Formula & Space group & Functional & Remark & Result \\
\hline
Au(001)/WO3(010) stack & - & r2SCAN+rVV10 & this method failed a lab check: a work of adhesion's change between two substrates & work of interfacial separation per unit area 0.460 J/m2; work of adhesion (lesser of the work of separation and twice the metal surface energy) 0.463 J/m2; wetting angle 132 deg \\
cubic BaZrO3(100) with a rock-salt NaI(100) overlayer & - & r2SCAN+rVV10 & - & interface separation energy 0.460 J/m2; shortest film–substrate distance 2.44 angstrom; interface dipole 0.999 eV \\
I4/mcm CuAl2(110) on P63/mmc LaSeF(0001) & - & r2SCAN+rVV10 & this method failed a lab check: work of separation & interface separation energy 0.826 J/m2 \\
cubic Ir(110)/tetragonal Ga2Te5(101) contact & - & r2SCAN+rVV10 with HSE06 band edges & this method failed a lab check: a barrier's change between two metals on one substrate & electron Schottky barrier 1.04 eV; hole Schottky barrier 0.457 eV \\
monoclinic PbTi3O7(100) with an orthorhombic Ta3N5(001) overlayer & - & r2SCAN+rVV10 & - & interface separation energy 1.50 J/m2; shortest film–substrate distance 2.01 angstrom; interface dipole 1.82 eV \\
C2/m Nb2Se(100) on Im-3m W(110), fit 2 & - & r2SCAN+rVV10 & - & interface separation energy 3.20 J/m2; shortest film–substrate distance 2.55 angstrom; contact potential difference (CPD) -0.952 eV \\
tetragonal FeF2(101) with a zircon-type ZrSiO4(110) overlayer & - & r2SCAN+rVV10 & - & interface separation energy 1.34 J/m2; shortest film–substrate distance 1.94 angstrom; interface dipole 1.01 eV \\
Pm-3m SrTl(110) on F-43m InSb(110) & - & r2SCAN+rVV10 & - & shortest film–substrate distance 3.01 angstrom; interface dipole -1.03 eV \\
P-3m1 BaMg2Bi2(0001) on P63/mmc MoS2(0001) & - & r2SCAN+rVV10 with HSE06 band edges & - & valence-band edge of BaMg2Bi2 above that of MoS2 1.67 eV; conduction-band edge of BaMg2Bi2 above that of MoS2 0.798 eV \\
In(101)/baddeleyite-structured HfO2(−111) stack & - & r2SCAN+rVV10 with HSE06 band edges & - & electron Schottky barrier 1.56 eV \\
Cmcm BaZnOS(010) on F-43m AlSb(100), fit 2 & - & r2SCAN+rVV10 & - & interface separation energy 0.665 J/m2; shortest film–substrate distance 2.32 angstrom; interface dipole -1.28 eV \\
In0.5625Al0.4375As0.9375P0.0625/In0.625Ga0.375As interface (substrate: In0.625Ga0.375As(001)) & - & HSE06 + spin-orbit coupling & - & conduction-band edge of In0.625Ga0.375As above that of In0.5625Al0.4375As0.9375P0.0625 -0.537 eV; valence-band edge of In0.5625Al0.4375As0.9375P0.0625 above that of In0.625Ga0.375As -0.226 eV; calculated band gap Eg of In0.5625Al0.4375As0.9375P0.0625 1.28 eV; calculated band gap Eg of In0.625Ga0.375As 0.520 eV \\
orthorhombic Mg2SiO4(100) with a hexagonal WC(11-20) overlayer, coincidence cell 2 & - & r2SCAN+rVV10 & - & shortest film–substrate distance 2.14 angstrom; interface dipole 2.21 eV \\
Au(111)/polar orthorhombic hafnia-structured HfO2(210) stack & - & r2SCAN+rVV10 & - & interfacial distance 2.16 angstrom \\
I-4 Ni3P(110) on F-43m SiC(110) & - & r2SCAN+rVV10 with HSE06 band edges & this method failed a lab check: a barrier's change between two metals on one substrate & electron Schottky barrier 0.685 eV; hole Schottky barrier 1.54 eV \\
tetragonal Cu2HgGeS4(001)/tetragonal Ga2AsP(001) [zincblende (100)] interface & - & r2SCAN+rVV10 with HSE06 band edges & - & valence-band edge of Cu2HgGeS4 above that of Ga2AsP -1.18 eV; conduction-band edge of Cu2HgGeS4 above that of Ga2AsP -1.86 eV \\
hexagonal SrIn2P2(0001) with an orthorhombic Mo2C(101) overlayer & - & r2SCAN+rVV10 & this method failed a lab check: work of separation & interface separation energy 2.69 J/m2 \\
rhombohedral FeBO3(10-11)/tetragonal SnO2(100) interface & - & r2SCAN+rVV10 with HSE06 band edges & - & valence-band edge of FeBO3 above that of SnO2 0.345 eV; conduction-band edge of FeBO3 above that of SnO2 1.22 eV \\
HfS2/MgAl2S4 bilayer & - & r2SCAN+rVV10 with HSE06 band edges & - & conduction-band edge of HfS2 above that of MgAl2S4 -1.95 eV \\
BaHf0.75Ti0.25O3/YInO3 interface (substrate: PbZr0.5Hf0.5O3(001)) & - & a dielectric-dependent hybrid + spin-orbit coupling & this method failed a lab check: barrier for electrons & conduction-band edge of YInO3 above that of BaHf0.75Ti0.25O3 0.308 eV \\
hexagonal BeO(10-10)/cubic Si(100) interface & - & r2SCAN+rVV10 with HSE06 band edges & - & valence-band edge of BeO above that of Si -4.73 eV; conduction-band edge of BeO above that of Si 3.74 eV \\
monoclinic MgWO4(010)/cubic YN(100) interface & - & r2SCAN+rVV10 with HSE06 band edges & - & valence-band edge of MgWO4 above that of YN -3.57 eV; conduction-band edge of MgWO4 above that of YN 0.182 eV \\
cubic BaMoO3(110)/tetragonal Ga2AsP(100) [zincblende (110)] contact & - & r2SCAN+rVV10 with HSE06 band edges & this method failed a lab check: a barrier's change between two metals on one substrate & electron Schottky barrier 1.11 eV; hole Schottky barrier 0.652 eV \\
cubic CdTe(110) with a cubic FeSi(110) overlayer & - & r2SCAN+rVV10 & - & interface separation energy 1.59 J/m2; shortest film–substrate distance 2.56 angstrom; interface dipole 1.01 eV \\
GaAs0.3125Sb0.6875/Al0.8125Ga0.1875As0.4375Sb0.5625 interface (substrate: GaSb(001)) & - & HSE06 + spin-orbit coupling & - & conduction-band edge of Al0.8125Ga0.1875As0.4375Sb0.5625 above that of GaAs0.3125Sb0.6875 0.504 eV; valence-band edge of GaAs0.3125Sb0.6875 above that of Al0.8125Ga0.1875As0.4375Sb0.5625 0.431 eV; calculated band gap Eg of GaAs0.3125Sb0.6875 0.300 eV; calculated band gap Eg of Al0.8125Ga0.1875As0.4375Sb0.5625 1.24 eV \\
tetragonal SnNi6Si & P4/mmm & r2SCAN & - & cell volume per atom 11.5 Å3/atom \\
Mg0.3125Zn0.6875O/Cd0.125Zn0.875O on In0.3125Al0.6875N(0001) & - & HSE06 + spin-orbit coupling & - & conduction-band edge of Cd0.125Zn0.875O above that of Mg0.3125Zn0.6875O -0.707 eV; calculated band gap Eg of Mg0.3125Zn0.6875O 3.15 eV; calculated band gap Eg of Cd0.125Zn0.875O 2.13 eV \\
P21/m Bi2In4S9(100) on Fd-3m Si(110) & - & r2SCAN+rVV10 & - & interface separation energy 0.956 J/m2; shortest film–substrate distance 2.19 angstrom; interface dipole -0.0839 eV \\
In2Se3-oct/BiITe bilayer & - & r2SCAN+rVV10 with HSE06 band edges & - & conduction-band edge of In2Se3-oct above that of BiITe -0.653 eV \\
monoclinic Nb6C5(11-1) with a hexagonal SrPd5(11-21) overlayer & - & r2SCAN+rVV10 & - & interface separation energy 3.82 J/m2; shortest film–substrate distance 2.08 angstrom; contact potential difference (CPD) 0.449 eV \\
Sr0.5Pb0.5Zr0.75Hf0.25O3/KTa0.5Nb0.5O3 interface (substrate: KTa0.5Nb0.5O3(001)) & - & a dielectric-dependent hybrid + spin-orbit coupling & - & valence-band edge of Sr0.5Pb0.5Zr0.75Hf0.25O3 above that of KTa0.5Nb0.5O3 0.923 eV; calculated band gap Eg of Sr0.5Pb0.5Zr0.75Hf0.25O3 3.96 eV; calculated band gap Eg of KTa0.5Nb0.5O3 3.29 eV \\
Cmcm VB(010) on Ibam Ba2ZnAs2(010) & - & r2SCAN+rVV10 & this method failed a lab check: work of separation & interface separation energy 1.48 J/m2 \\